## Cl2 Li1 [#2], (100) surface, 10.5 Å thick film
HSE06 results
calculated energy gap: 4.31 eV

## Co1 Ir4, (0001) film, t_film ≈ 11 Å, surface ∥ parent {111}_cubic, outermost Ir → Rh
PBEsol+DMFT results
calculated energy gap: 0.00 eV

## Cr2 Mn3 V4 [#164], (11-20) surface, 8.0 Å thick film
HSE06 results
calculated energy gap: 0.00 eV

## Ir1 P1 Te1 [#198], (001) surface, 12.0 Å thick film
LDA results
calculated energy gap: 0.33 eV

## PdNiTe [Pnma], (010) surface, 9.4 Å film
TM results
calculated energy gap: 0.00 eV

## ordered In0.25Al0.625Ga0.125Te0.375Se0.125S0.5 [#8]
TM results
calculated energy gap: 0.58 eV

## Sc3In2Te6 [C2/m], (110) surface, 17.8 Å film
HSE06 results
calculated energy gap: 0.00 eV

## LiO2 (lithium superoxide) [#205], (001) surface, 7.2 Å thick film
PBEsol results
calculated energy gap: 0.00 eV